[transition-state theory on PBE0-D3(BJ)] gas-phase reaction Mg(NMe2)2 → MgH(NMe2) + MeN=CH2 (remark: not checked against measurements; the saddle lies below the separated products): log10 of the first-order rate coefficient at the high-pressure limit, in s⁻¹, at 200 °C = 0.4, log10 of the first-order rate coefficient at the high-pressure limit, in s⁻¹, at 300 °C = 2.7, log10 of the first-order rate coefficient at the high-pressure limit, in s⁻¹, at 400 °C = 4.4
[rev-vdW-DF2] the reaction Ti(CH3)Cl* → TiCl* + CH3* on Si-terminated C54-TiSi2(111) (remark: this method puts whole depositions too far uphill): ΔE of reaction with adsorbates at infinite separation = -0.40 eV
[ωB97X-D3(BJ)] gaseous AlCl3(NH3)⁻, doublet, anion of: amminetrichloroaluminium: distance from the aluminum centre to a ligand chlorine atom = 2.130 Å, d(Al–N) = 1.954 Å, minimum Cl-Al-Cl angle = 112 °, largest angle subtended at Al by two Cl atoms = 113 °, Cl–Al–N angle = 106 °
[r²SCAN ΔSCF on r²SCAN+rVV10 geometries] bare NiSi(010), in the setting Pnma, whose b is the shortest axis, Si atom (in H7NSi3; bonded to 2 H and N, and to Ni of the surface) of reacted trisilylamine (split into H7NSi3 (on Ni and Si), H (on Si) and H (on Ni)), coverage 0.89 per nm² (remark: not checked against measurements; the thin slab distorts; the surface is metastable, as it has a lower form; other products may be lower): Si 2p3/2 core-level shift (CLS) referenced to Si coordinated by 3 H and N in gas-phase SiH3(NSi2H6), aligned to the vacuum level by adding the adsorbate-free surface's work function = -2.09 eV, initial-state part of the Si 2p3/2 shift (relative to Si bonded to 3 H and N in gaseous SiH3(NSi2H6), after adding the adsorbate-free surface's work function) = 0.90 eV, final-state (screening) part of the Si 2p3/2 shift (relative to Si bonded to 3 H and N in gaseous SiH3(NSi2H6), after adding the adsorbate-free surface's work function) = -2.99 eV
[r²SCAN+rVV10] perovskite-type SrTiO3/CaHfO3 superlattice with (001) interfaces, 1 and 1 cation planes in turn, stress-free, space group Pc, pseudocubic axes a ≤ b (remark: not checked against measurements; the cell is polar, so this may be a frozen ferroelectric's response; omits the quantum motion that keeps real SrTiO3 non-polar): ionic contribution to the polarization based on formal charges = 17.9 μC/cm²
[GGA-PBEsol] OH-terminated amorphous Ta2O5 (4.7 OH nm⁻²), band of the bend of OH bonded to Ta (mixed with the Ta-O stretch of OH bonded to Ta; the 3rd highest in wavenumber of 3 such; one mode per cell), lateral cell size 1.3 nm² (remark: not checked against measurements; one small patch, and a learned potential made the glass; less sure, as it couples to atoms that were held; rough, from few k-points): IR intensity per cell summed over both in-plane directions = 310 km/mol
[optB88-vdW//rev-vdW-DF2] elementary step CHC(O)CH2O* + * → CH2C(CH)O* + O* on Cu(111) (remark: the same calculation in rev-vdW-DF2 missed its lab check): forward barrier E_a,fwd, referenced to the adsorbed reactant = 1.04 eV
[LDA on r²SCAN geometries] CdTe (F-43m), coherent twin interface on the (111) plane, rotational twin (remark: not checked against measurements): fault energy per unit area = 7.1 mJ/m²
[HSE] anatase (TiO2), migration of the gallium interstitial, path: the lowest for long-range travel, charge +3 (remark: not checked against measurements): migration barrier E_m = 0.90 eV, volume of migration, defined as +∂E_m/∂p = -0.2 Å³, slope of migration energy vs. tensile biaxial strain in the (001) plane = 20 meV/%, min. dE_m/dε over orientations (uniaxial stress ∥ [100], tensile ε > 0) = -53 meV/%, maximum strain derivative of the migration barrier over orientations, uniaxial stress along [100] (tensile strain positive) = 70 meV/%
[ωB97M-V/SMD//B3LYP-D4] cleavage of the Si–N bond by HF in water for the Si(CH3)(NH2)2-NHSiH3 cluster model of SiCN, plus 3 explicit H2O, etchant conc. 1 M, proceeding associatively (remark: this method missed its lab check; the change with temperature is unreliable; probably overstates the barrier, as another protonated group would leave first; ωB97M-V's Si-N barriers are far below those from measured etch rates): Gibbs energy of activation at 80 °C taken as the largest increase from the reactants or any preceding minimum on or off the reaction path = 66.5 kJ mol⁻¹, log10(k_Eyring/s⁻¹) per bond at 80 °C with 1 mol/L etchant = 3.0
[GGA-PBEsol] t-HfO2:Ba (P42/nmc) with 9.38% Ba on the cation sublattice and 4.69% charge-compensating V_O on the O sublattice, unstressed, disorder represented by a single Hf29Ba3O61 quasirandom cell (remark: the same calculation in r2SCAN+rVV10 missed its lab check; the tetragonal cell is distorted, and is tetragonal only on average): mean static dielectric constant at fixed strain = 31.8, lowest principal clamped static permittivity ε^S = 25.2, intermediate principal clamped static permittivity ε^S = 30.5, highest principal static k value at fixed strain = 39.5
[r²SCAN ΔSCF on r²SCAN+rVV10 geometries] clean Mo(110), O atom (in C10H14CuO4; bonded to C, and to 2 Mo of the surface; O-C 1.45 Å, O-surface Mo 2.10 to 2.18 Å) of the adsorbed product of the step Cu(acac)2 → Cu(acac)* + acac*, adsorption density 0.89 nm⁻² (remark: its lab check passed, but had no case like this; the product may have lower forms): O 1s BE (vs. E_F, one-point calibration to experiment) = 531.07 eV
[rev-vdW-DF2] the reaction 3 Rh(CH2CHCH2)(CO)2(g) + 2 Si2H6(g) → Rh3Si4(s) + 3 CH3CHCH2(g) + 6 CO(g) + 9/2 H2(g) (remark: this method missed its lab check, putting depositions too far uphill): E_elec(products) − E_elec(reactants) = -3.88 eV, reaction free energy at 200 °C with each gas at 1 bar = -9.04 eV, reaction free energy at 300 °C with each gas at 1 bar = -10.06 eV, reaction free energy at 400 °C with each gas at 1 bar = -11.07 eV
[B2GP-PLYP-D3(BJ)//ωB97X-D3(BJ)] the gas-phase dissociative electron attachment e⁻ + AlCl3(py) → AlCl3⁻ + pyridine, py: pyridine (remark: not checked against measurements): thermodynamic threshold energy at 0 K = 0.48 eV
[r²SCAN] Si-doped tetragonal HfO2 (P42/nmc) with 6.25% of the cation sites substituted, ε_xx = ε_yy = +2% referred to the polar phase's (001) plane, this phase's own lowest-energy orientation, one SQS realization, Hf30Si2O64 (remark: the same calculation in r2SCAN+rVV10 missed its lab check; the tetragonal cell is distorted, and is tetragonal only on average): mean static dielectric constant at fixed strain = 20.1, zero-frequency out-of-plane permittivity, strain-clamped, with in-plane fourfold axis = 22.1, lowest principal clamped static permittivity ε^S = 16.6, intermediate principal clamped static permittivity ε^S = 21.1, highest principal static k value at fixed strain = 22.5
[r²SCAN molecular dynamics] Si3N4, recoiling N atom, β-Si3N4 structure, on a threefold axis, bonded to 3 Si, 182-atom cell at 0 K, kicked about 3° off [-1010], 50° from pointing at a bonded neighbour, on a line that passes 1.3 Å from the Si atom 1.1 Å ahead (remark: not checked against measurements; the damage lies in a narrow window, as a stronger kick left none; from the kinematics of one head-on collision with a free atom): threshold H ion energy for any lasting displacement damage = 54.7 eV, threshold He ion energy for any lasting displacement damage = 19.8 eV, threshold B ion energy for any lasting displacement damage = 13.9 eV, threshold F ion energy for any lasting displacement damage = 14.0 eV, threshold Ar ion energy for any lasting displacement damage = 17.8 eV, threshold As ion energy for any lasting displacement damage = 25.8 eV